Be on Ru's site in amorphous Ru50Ti50, mean over sites by r²SCAN (remark: a learned potential made the glass) -> local moment on the Be atom 0 μB, nearest-neighbor distance of Be 2.40 angstrom